[HSE06] Cu₄Si₅O₁₂ (space group P4̄2₁c, tetragonal), no spin: calculated least direct gap = 3.66 eV, density = 2.81 g/cm³